| formula | symmetry | system | theory | remark | Sb 3d XPS chemical shift vs. Sb on the Si site (q = +1) [eV] | initial-state Sb 3d binding-energy shift with respect to the Sb_Si defect with charge +1 [eV] | final-state screening term in ΔE_B(Sb 3d) relative to Sb_Si(q = +1) [eV] |
|---|---|---|---|---|---|---|---|
| diamond cubic silicon | Fd-3m | Bi(Si)–Sb(Si) complex, charge 0, atom: Sb with 6 Si at 2.52 to 3.20 Å and 1 Bi at 3.14 Å, part of the defect | r2SCAN ΔSCF | such values missed their lab check, which had only other elements; one k-point can split like atoms by about 0.3 eV | -1.07 | -0.82 | -0.25 |